Computed values

compound, case, theory, remark, result
a Ge dangling bond (backed by three Ge) near the interface of GeO2 on Ge(111), "0.9 Å into the Ge from interface 2, total charge 0, reaction: Ge• + H2 → Ge-H + H", LC-ωPBE + transition-state theory with a kT/h prefactor, "one path at one site in one model; the released atom ends up bonded, not free; not checked against measurements", "log10(k_forward [s⁻¹]), ZPE included, at 125 °C -1.3; log10(k_forward [s⁻¹]), ZPE included, at 400 °C 4.7; log10 k_−1 (k_−1 in s⁻¹, reverse step, ZPE-corrected) at 125 °C 5.2; log10 k_−1 (k_−1 in s⁻¹, reverse step, ZPE-corrected) at 400 °C 8.6"
vacant O site near the interface between SiO2 and relaxed Si0.25Ge0.75(001), "5.4 Å into the amorphous SiO2 from interface 1, total charge 0, reaction: Si-Si + H2 → Si-H + H-Si", RPBE + transition-state theory with a kT/h prefactor, one path at one site in one model; may include a change elsewhere in the stack; not checked against measurements, "log10(k_forward [s⁻¹]), ZPE included, at 125 °C -14.0; log10(k_forward [s⁻¹]), ZPE included, at 400 °C -2.8; log10 k_−1 (k_−1 in s⁻¹, reverse step, ZPE-corrected) at 125 °C -23.6; log10 k_−1 (k_−1 in s⁻¹, reverse step, ZPE-corrected) at 400 °C -8.5"
"near-interface trivalent silicon (two Si back bonds, one O back bond), HfSiO4 on Si(001)", "0.7 Å into the Si from interface 1, the upper (001) face of Si against HfSiO4, total charge 0, reaction: Si-H + H′2 → Si-H′ + HH′", r²SCAN + transition-state theory with a kT/h prefactor, one path at one site in one model; the same calculation in HSE06 missed its lab check, "log10(k_forward [s⁻¹]), ZPE included, at 125 °C -13.8; log10(k_forward [s⁻¹]), ZPE included, at 400 °C -2.7"
O vacancy near the interface of a SiO2 layer on the polar faces of Al0.25Ga0.75N, "3.0 Å into the amorphous SiO2 from interface 1, the metal face, (0001), of Al0.25Ga0.75N against SiO2, total charge 0, reaction: Si-Si + a free H atom → Si• + H-Si, or a bridge of H", HSE06 + transition-state theory with a kT/h prefactor, one path at one site in one model; not checked against measurements, "log10(k_forward [s⁻¹]), ZPE included, at 125 °C 10.0; log10(k_forward [s⁻¹]), ZPE included, at 400 °C 11.4; log10 k_−1 (k_−1 in s⁻¹, reverse step, ZPE-corrected) at 125 °C 5.0; log10 k_−1 (k_−1 in s⁻¹, reverse step, ZPE-corrected) at 400 °C 8.5"
"O monovacancy near the interface of Al2O3-capped, As-terminated GaAs(001)", "5.9 Å into the amorphous Al2O3 from interface 1, the upper As-terminated (001) face of GaAs against Al2O3, total charge +1, reaction: H in the O vacancy → the vacancy + H on a nearby anion", HISS + transition-state theory with a kT/h prefactor, one path at one site in one model; may include a change elsewhere in the stack; not checked against measurements, "log10(k_forward [s⁻¹]), ZPE included, at 125 °C -22.7; log10(k_forward [s⁻¹]), ZPE included, at 400 °C -7.9"
O vacancy near the SiO2/4H-SiC interface on the polar basal-plane faces, "3.5 Å into the amorphous SiO2 from interface 1, the Si face, (0001), of 4H-SiC against SiO2, total charge 0, reaction: Si-Si + HF → Si-F + H-Si", RPBE + transition-state theory with a kT/h prefactor, "one path at one site in one model; only one step of a longer route, starting from an intermediate; not checked against measurements", "log10(k_forward [s⁻¹]), ZPE included, at 125 °C 4.8; log10(k_forward [s⁻¹]), ZPE included, at 400 °C 8.3; log10 k_−1 (k_−1 in s⁻¹, reverse step, ZPE-corrected) at 125 °C -21.9; log10 k_−1 (k_−1 in s⁻¹, reverse step, ZPE-corrected) at 400 °C -7.4"
V_O defect in the interface region of Al2O3 on Al0.25Ga0.75N(0001), "1.7 Å into the amorphous Al2O3 from interface 2, the N face, (000-1), of Al0.25Ga0.75N against Al2O3, total charge +1, reaction: H in the O vacancy → the vacancy + H on a nearby anion", HISS + transition-state theory with a kT/h prefactor, one path at one site in one model; a higher saddle may be missing; not checked against measurements, "log10(k_forward [s⁻¹]), ZPE included, at 125 °C -29.5; log10(k_forward [s⁻¹]), ZPE included, at 400 °C -11.9"
Si DB backed by three N atoms near the interface of Si3N4 with the polar faces of Al0.25Ga0.75N, "1.0 Å into the amorphous Si3N4 from interface 2, the N face, (000-1), of Al0.25Ga0.75N against Si3N4, total charge 0, reaction: Si-H + H′2 → Si-H′ + HH′", RPBE + transition-state theory with a kT/h prefactor, one path at one site in one model; not checked against measurements, "log10(k_forward [s⁻¹]), ZPE included, at 125 °C -6.8; log10(k_forward [s⁻¹]), ZPE included, at 400 °C 1.5; log10 k_−1 (k_−1 in s⁻¹, reverse step, ZPE-corrected) at 125 °C -16.2; log10 k_−1 (k_−1 in s⁻¹, reverse step, ZPE-corrected) at 400 °C -4.1"
an S vacancy near the interface of amorphous HfO2 on monolayer WS2, "1.5 Å into the monolayer WS2 from interface 2, total charge +1, reaction: H in the S vacancy → the vacancy + H on a nearby anion", HISS + transition-state theory with a kT/h prefactor, one path at one site in one model; not checked against measurements, "log10(k_forward [s⁻¹]), ZPE included, at 125 °C -12.0; log10(k_forward [s⁻¹]), ZPE included, at 400 °C -1.6"
silicon dangling bond with two O back-bonds and one Si back-bond near the SiO2/Si(111) interface, "1.4 Å into the amorphous SiO2 from interface 1, total charge 0, reaction: Si-H + HF → Si-F + H2", r²SCAN + transition-state theory with a kT/h prefactor, one path at one site in one model; not checked against measurements, "log10(k_forward [s⁻¹]), ZPE included, at 125 °C 2.1; log10(k_forward [s⁻¹]), ZPE included, at 400 °C 6.7"
an O vacancy near the interface of SiO2 on Si0.75Ge0.25(001) strained to Si, "2.0 Å into the amorphous SiO2 from interface 1, total charge 0, reaction: Si-Si + NH3 → Si-NH2 + H-Si", HISS + transition-state theory with a kT/h prefactor, "one path at one site in one model; an end point may not be fully relaxed; more than one step, with one saddle converged; not checked against measurements", "log10(k_forward [s⁻¹]), ZPE included, at 125 °C 2.9; log10(k_forward [s⁻¹]), ZPE included, at 400 °C 7.2"
ordinary Si–O bond near the interface between the SiO2 film and the GaN(1-100) surface, "1.3 Å into the amorphous SiO2 from interface 1, total charge 0, reaction: Si-O + HF → Si-F + H-O", RPBE + transition-state theory with a kT/h prefactor, one path at one site in one model; not checked against measurements, "log10(k_forward [s⁻¹]), ZPE included, at 125 °C -7.3; log10(k_forward [s⁻¹]), ZPE included, at 400 °C 1.2; log10 k_−1 (k_−1 in s⁻¹, reverse step, ZPE-corrected) at 125 °C 5.6; log10 k_−1 (k_−1 in s⁻¹, reverse step, ZPE-corrected) at 400 °C 8.8"
a regular O atom near the interface of amorphous SiO2 on amorphous InGaZnO4 (model 2), "2.9 Å into the amorphous SiO2 from interface 1, total charge +1, reaction: O-H → H on another O, sought towards the channel's middle", HSE06 + transition-state theory with a kT/h prefactor, "one path at one site in one model; only one step of a longer route, starting from an intermediate; not checked against measurements", "log10(k_forward [s⁻¹]), ZPE included, at 125 °C 4.6; log10(k_forward [s⁻¹]), ZPE included, at 400 °C 8.2; log10 k_−1 (k_−1 in s⁻¹, reverse step, ZPE-corrected) at 125 °C -10.3; log10 k_−1 (k_−1 in s⁻¹, reverse step, ZPE-corrected) at 400 °C -0.6"
V_O defect in the vicinity of the interface between a-Al2O3 and the (001) surface of SnO, "2.7 Å into the SnO from interface 1, total charge 0, reaction: the O vacancy + H2 → 2 H on its cations", r²SCAN+rVV10 + transition-state theory with a kT/h prefactor, one path at one site in one model; not checked against measurements, "log10(k_forward [s⁻¹]), ZPE included, at 125 °C 0.5; log10(k_forward [s⁻¹]), ZPE included, at 400 °C 5.8; log10 k_−1 (k_−1 in s⁻¹, reverse step, ZPE-corrected) at 125 °C 1.7; log10 k_−1 (k_−1 in s⁻¹, reverse step, ZPE-corrected) at 400 °C 6.5"
O vacancy near the amorphous SiO2/β-Ga2O3(-201) interface, "1.0 Å into the β-Ga2O3 from interface 1, total charge +2, reaction: H in the O vacancy + H on a nearby anion → the vacancy + H2", HSE06 + transition-state theory with a kT/h prefactor, one path at one site in one model; not checked against measurements, "log10(k_forward [s⁻¹]), ZPE included, at 125 °C -16.4; log10(k_forward [s⁻¹]), ZPE included, at 400 °C -4.2"
regular Si-O bond near the interface of HfO2 on Si(001), "0.1 Å into the Si from interface 2, the lower (001) face of Si against HfO2, total charge 0, reaction: Si-O + H2 → Si-H + H-O", HISS + transition-state theory with a kT/h prefactor, one path at one site in one model; not checked against measurements, "log10(k_forward [s⁻¹]), ZPE included, at 125 °C -19.2; log10(k_forward [s⁻¹]), ZPE included, at 400 °C -5.9"
"near-interface trivalent germanium (two Ge back bonds, one O back bond), Al2O3 on Ge(001)", "0.3 Å into the Ge from interface 2, the lower (001) face of Ge against Al2O3, total charge 0, reaction: Ge-H → bare Ge + H on a nearby anion", RPBE + transition-state theory with a kT/h prefactor, one path at one site in one model; not checked against measurements, "log10(k_forward [s⁻¹]), ZPE included, at 125 °C 8.7; log10(k_forward [s⁻¹]), ZPE included, at 400 °C 10.6"
a regular Hf-O bond near the interface of monoclinic HfO2(001) on amorphous SiO2, "0.3 Å into the monoclinic HfO2 from interface 1, total charge 0, reaction: Hf-O + H2S → Hf-SH + H-O", HSE06 + transition-state theory with a kT/h prefactor, one path at one site in one model; not checked against measurements, "log10(k_forward [s⁻¹]), ZPE included, at 125 °C 5.1; log10(k_forward [s⁻¹]), ZPE included, at 400 °C 8.5; log10 k_−1 (k_−1 in s⁻¹, reverse step, ZPE-corrected) at 125 °C 8.0; log10 k_−1 (k_−1 in s⁻¹, reverse step, ZPE-corrected) at 400 °C 10.3"
near-interface Ge dangling bond with three Ge back-bonds at HfO2/Ge(001), "0.6 Å into the Ge from interface 1, the upper (001) face of Ge against HfO2, total charge 0, reaction: Ge-H → bare Ge + H in a nearby bond", HISS + transition-state theory with a kT/h prefactor, one path at one site in one model; a route with other bond changes is lower; the bonds that change differ from those named; not checked against measurements, "log10(k_forward [s⁻¹]), ZPE included, at 125 °C -15.0; log10(k_forward [s⁻¹]), ZPE included, at 400 °C -3.3; log10 k_−1 (k_−1 in s⁻¹, reverse step, ZPE-corrected) at 125 °C 2.6; log10 k_−1 (k_−1 in s⁻¹, reverse step, ZPE-corrected) at 400 °C 7.0"
an As dangling bond (backed by three Ga) near the interface of HfO2 on GaAs(110), "1.2 Å into the GaAs from interface 2, the lower (110) face of GaAs against HfO2, total charge 0, reaction: As• + NH3 → As-NH2 + H", LC-ωPBE + transition-state theory with a kT/h prefactor, "one path at one site in one model; the released atom ends up bonded, not free; not checked against measurements", "log10(k_forward [s⁻¹]), ZPE included, at 125 °C -18.0; log10(k_forward [s⁻¹]), ZPE included, at 400 °C -5.1; log10 k_−1 (k_−1 in s⁻¹, reverse step, ZPE-corrected) at 125 °C 9.3; log10 k_−1 (k_−1 in s⁻¹, reverse step, ZPE-corrected) at 400 °C 11.0"
"near-interface V_O, amorphous Al2O3 on 1L WSe2", "3.2 Å into the amorphous Al2O3 from interface 1, total charge +1, reaction: H in the O vacancy → the vacancy + H on a nearby anion", HSE06+D3(BJ) + transition-state theory with a kT/h prefactor, one path at one site in one model; an end point may not be fully relaxed; may include a change elsewhere in the stack; a higher saddle may be missing; not checked against measurements, "log10(k_forward [s⁻¹]), ZPE included, at 125 °C -23.7; log10(k_forward [s⁻¹]), ZPE included, at 400 °C -8.5"
missing O atom near the interface of Al2O3 with 4H-SiC(0001), "5.4 Å into the amorphous Al2O3 from interface 1, the Si face, (0001), of 4H-SiC against Al2O3, total charge +1, reaction: H in the O vacancy → the vacancy + H on a nearby anion", HISS + transition-state theory with a kT/h prefactor, one path at one site in one model; not checked against measurements, "log10(k_forward [s⁻¹]), ZPE included, at 125 °C -18.5; log10(k_forward [s⁻¹]), ZPE included, at 400 °C -5.5"
a Ga dangling bond (backed by two As and one O) near the interface of Al2O3 on cation-terminated In0.5Ga0.5As(001), "0.5 Å into the In0.5Ga0.5As from interface 2, the lower cation-terminated (001) face of In0.5Ga0.5As against Al2O3, total charge 0, reaction: Ga-H + NH3 → Ga-NH2 + H2", HSE06 + transition-state theory with a kT/h prefactor, one path at one site in one model; not checked against measurements, "log10(k_forward [s⁻¹]), ZPE included, at 125 °C -4.8; log10(k_forward [s⁻¹]), ZPE included, at 400 °C 2.7; log10 k_−1 (k_−1 in s⁻¹, reverse step, ZPE-corrected) at 125 °C -3.0; log10 k_−1 (k_−1 in s⁻¹, reverse step, ZPE-corrected) at 400 °C 3.7"